Calculated properties

PET-OMat-S (machine-learned potential) run on NbScO₄ (P4̄m2, no. 115) finished: volume = 11 Å³ per atom
r2SCAN+D3(BJ) run on InGaS2 (P-6m2) finished: volume = 24 Å³ per atom